First-principles data

VMn2 [P63/mmc, no. 194] was studied in TPSS (remark: doubtful: the average over energy may be far from the value at the Fermi level itself, and can even change the other way), where its mean density of states in a window of roughly ±0.4 eV centred on EF equals 1.456 states/eV per atom.

Within DFT-LDA, TiMo2PtS8 [P3m1, no. 156] (+2% biaxial strain in the (0001) plane) is found to have a mean density of states in a window of roughly ±0.4 eV centred on EF of 0.326 states/eV per atom.

YBi2 [Cmce, no. 64] was studied in LAK, where its mean density of states in a window of roughly ±0.4 eV centred on EF equals 0.359 states/eV per atom.

Within r2SCAN meta-GGA, ordered YCo4Ga0.5Al0.5 [Cmmm, no. 65] is found to have a mean density of states in a window of roughly ±0.4 eV centred on EF of 0.878 states/eV per atom, a near-EF spin polarization of -44.35 % and a largest atomic spin magnetic moment of 1.748 μ_B.

NbMo2ReS8 [P3m1, no. 156] (+1.5% biaxial strain in the (0001) plane) was studied in DFT-LDA, where its mean density of states in a window of roughly ±0.4 eV centred on EF equals 0.404 states/eV per atom and its near-EF spin polarization equals 2.22 %.

VPt2Si3 [Pmc21, no. 26] (+3% biaxial strain in the (001) plane) was studied in r2SCAN meta-GGA, where its mean density of states in a window of roughly ±0.4 eV centred on EF equals 0.340 states/eV per atom and its mean in-plane stress σ∥ (positive = tensile) equals 9.774 GPa.

ordered Sn0.125Si0.375Ge0.5 [Cm, no. 8] was studied in DFT (PBE), where its mean density of states in a window of roughly ±0.4 eV centred on EF equals 0.074 states/eV per atom and its energy relative to the Cm ordering with 33% unlike pairs equals 8.736 meV per atom.

Within r2SCAN+D3(BJ), W2TaReS8 [P-6m2, no. 187] (+2% uniaxial strain along [11-20], other dimensions held) is found to have a mean density of states in a window of roughly ±0.4 eV centred on EF of 0.307 states/eV per atom, a near-EF spin polarization of 17.87 %, a largest atomic spin magnetic moment of 0.451 μ_B, an elastic strain energy of 4.465 meV per atom and a longitudinal stress in uniaxial tension (+) or compression (−) of 3.880 GPa.

NbWSn2S8 [Pmm2, no. 25] was studied in PBE+D3(BJ), where its mean density of states in a window of roughly ±0.4 eV centred on EF equals 0.390 states/eV per atom.

Au5Cu3Sn8 [P2/m] (+2% uniaxial strain along [001]) was studied in DFT (PBE), where its mean density of states in a window of roughly ±0.4 eV centred on EF equals 0.353 states/eV per atom.

SbBN2 [P-6m2, no. 187] was studied in rev-vdW-DF2, where its mean density of states in a window of roughly ±0.4 eV centred on EF equals 0.209 states/eV per atom.

Within r2SCAN meta-GGA, Zr3CN2 [C2/m, no. 12] (on the lattice of Ti3CN2) is found to have a mean density of states in a window of roughly ±0.4 eV centred on EF of 0.213 states/eV per atom.

Ruddlesden–Popper Sr3V2O7 was studied in r2SCAN meta-GGA, where its mean density of states in a window of roughly ±0.4 eV centred on EF equals 0.312 states/eV per atom.

Ag2CuSn [P3m1, no. 156] (at 8 GPa) was studied in LDA (VWN), where its mean density of states in a window of roughly ±0.4 eV centred on EF equals 0.334 states/eV per atom.

V2Al [P42/mnm, no. 136] (-3.6% biaxial strain in the (001) plane, other dimensions held) was studied in r2SCAN meta-GGA, where its mean density of states in a window of roughly ±0.4 eV centred on EF equals 0.799 states/eV per atom, its elastic strain energy equals 48.81 meV per atom and its mean in-plane stress σ∥ (positive = tensile) equals -17.19 GPa.

Within DFT (PBE), LiMn2S4 [Fd-3m, no. 227] (remark: doubtful) is found to have a mean density of states in a window of roughly ±0.4 eV centred on EF of 0.474 states/eV per atom and a near-EF spin polarization of -75.25 %.

Within AM05, Hf2TiN3 [C2/m, no. 12] (-3% uniaxial strain along [001]) is found to have a mean density of states in a window of roughly ±0.4 eV centred on EF of 0.330 states/eV per atom.

Within PW91, CuNi2O4 [Fd-3m] (+1.6% biaxial strain in the (001) plane) (remark: doubtful) is found to have a mean density of states in a window of roughly ±0.4 eV centred on EF of 0.547 states/eV per atom.

Within DFT (PBE), MoFeB [Fmmm] (+3% biaxial strain in the (001) plane, other dimensions held) is found to have a mean density of states in a window of roughly ±0.4 eV centred on EF of 0.681 states/eV per atom, a largest atomic spin magnetic moment of 2.204 μ_B, an elastic strain energy of 29.47 meV per atom and a mean in-plane stress σ∥ (positive = tensile) of 13.63 GPa.

Within rev-vdW-DF2, ordered Ta0.25Nb0.75SSe [P3m1, no. 156] (remark: doubtful) is found to have a mean density of states in a window of roughly ±0.4 eV centred on EF of 0.692 states/eV per atom.

Within DFT (PBE), Pt10In2CTe [Pmmm, no. 47] is found to have a mean density of states in a window of roughly ±0.4 eV centred on EF of 0.362 states/eV per atom.

Within rev-vdW-DF2, WTiMo2S8 [Pmm2, no. 25] is found to have a mean density of states in a window of roughly ±0.4 eV centred on EF of 0.306 states/eV per atom.

Within MS2, BaFe2Al9 [P6/mmm, no. 191] (-0.5% biaxial strain in the (0001) plane) (remark: doubtful) is found to have a mean density of states in a window of roughly ±0.4 eV centred on EF of 0.511 states/eV per atom.

Within PW91, Re2MoO9 [Cmmm, no. 65] (remark: doubtful) is found to have a mean density of states in a window of roughly ±0.4 eV centred on EF of 0.297 states/eV per atom.

Fe6Co6PtNi [P4mm, no. 99] (at 8 GPa) was studied in DFT (PBEsol), where its mean density of states in a window of roughly ±0.4 eV centred on EF equals 0.914 states/eV per atom, its near-EF spin polarization equals -59.47 % and its largest atomic spin magnetic moment equals 2.708 μ_B.

Within r2SCAN meta-GGA, TaSi7C8 [R3m, no. 160] is found to have a mean density of states in a window of roughly ±0.4 eV centred on EF of 0.144 states/eV per atom.

Within DFT (PBEsol), Nb3WO8 [Immm] (at 20 GPa) is found to have a mean density of states in a window of roughly ±0.4 eV centred on EF of 0.424 states/eV per atom.

Within DFT (PBEsol), Ti6VC2N5 [R3m] (+1.5% biaxial strain in the (0001) plane, other dimensions held) is found to have a mean density of states in a window of roughly ±0.4 eV centred on EF of 0.405 states/eV per atom, an elastic strain energy of 8.773 meV per atom and a mean in-plane stress σ∥ (positive = tensile) of 9.930 GPa.

SnMoTe4 [P21/m, no. 11] (at 3 GPa) was studied in PBE+D3(BJ), where its mean density of states in a window of roughly ±0.4 eV centred on EF equals 0.582 states/eV per atom.

Within r2SCAN meta-GGA, Li2CSe3 [P63/mcm, no. 193] is found to have a mean density of states in a window of roughly ±0.4 eV centred on EF of 0.122 states/eV per atom.

Within DFT (PBE), PtTi2 [Immm, no. 71] is found to have a mean density of states in a window of roughly ±0.4 eV centred on EF of 1.489 states/eV per atom and a highest zone-center phonon frequency of the computed cell of 241.0 cm-1.

IrNi7Si8 [Cm] was studied in SCAN, where its mean density of states in a window of roughly ±0.4 eV centred on EF equals 0.245 states/eV per atom.